compound & space group & case & theory & remark & result \\
\hline
Ca2AlGaO5 & P1, No. 1 & - & N12 & doubtful: it includes the strain energy of another functional's geometry & alloy formation enthalpy from the Ima2 parent compounds Ca2Ga2O5 and Ca2Al2O5 2.034 meV/atom \\
TiAlV2C4 & C2/m, No. 12 & (010) surface, 5.9 Å thick layer & HSE06 & - & work function 4.18 eV \\
CdAl2SnO6 & R3, No. 146 & neutral point defect V_{Al} (site 1 of 2), 40 atoms per supercell & mBEEF & - & net spin magnetisation per cell 3 μ_B; maximum site-projected spin moment 0.512 μ_B \\
TaW & P-1, No. 2 & (001) surface, 9.1 Å thick layer & HSE06 & doubtful: it includes the strain energy of another functional's geometry & surface energy per unit area 2.94 J/m2 \\
Ta2W & - & (110) film, about 9 Å thick ({611} on the underlying cubic axes), with Mo for the outermost W & WC & - & work function 3.74 eV \\
tau-MnAl & P4/mmm, No. 123 & point defect Cd_{Al}, 1 out of 16 & PET-OMat-S (machine-learned potential) & - & substitutional energy 1.75 eV \\
Ba5RhAu2 & Pbam, No. 55 & (100) surface, 9.0 Å thick layer & r2SCAN+SOC & - & density of states within about 0.2 eV of the Fermi energy 0.775 states/eV per atom \\
La2NiAg & P2_1/m, No. 11 & neutral point defect V_{Ag}, 32-atom cell, chemical potentials of the pure elements & PBEsol & - & defect formation energy 0.84 eV \\
Sb4S2SeTe3 & Cm, No. 8 & two-dimensional crystal, 2 ML & LDA & - & calculated minimum vertical band gap 0.260 eV \\
La2Ag3Cu2 & C2/m, No. 12 & point defect In_{Ag} (11-fold site), 1 out of 12 & rVV10 & - & density of states within about 0.4 eV of the Fermi energy 0.616 states/eV per atom \\
Cs2MoOF5 & I4mm, No. 107 & - & rMGGAC & - & maximum site-projected spin moment 0.910 μ_B \\
Sr3RhIn3Sn2 & P-62m, No. 189 & (10-10) surface, 13.3 Å thick layer & HSE06 & doubtful: it includes the strain energy of another functional's geometry & surface energy per unit area 0.67 J/m2 \\